Computed values

Q: What does GGA-PBEsol give for Sr2HfMnO6 (space group P4/mmm) (at 5 GPa) (remark: not the ground state)?
A: The atomic volume is 12.1 A^3/atom.

Q: What does PET-OMat-S (machine-learned potential) give for rhombohedral NiCu₄ (space group R-3m) (-1.2% uniaxial strain parallel to [0001])?
A: The atomic volume is 11.5 A^3/atom.